Calculated properties

- thermal ALD of Ir on Ir(100) from Ir(C2H4)2(acac), then N2H4, doses: 10 Pa for 2 s then 100 Pa for 10 s, with 5 s purges, acac: acetylacetonate: a mean-field microkinetic model on r²SCAN+rVV10//rev-vdW-DF2 (worse than guessing on published processes) (remark: this model missed its lab check; the precursor already loosens a ligand as it lands; the model has no sink for the precursor's carbon, so any that stays limits growth; saturation is unsure, as dense layers rebuild the surface; self-limited growth) net Ir growth per cycle (400 °C) 0.75 atoms/nm²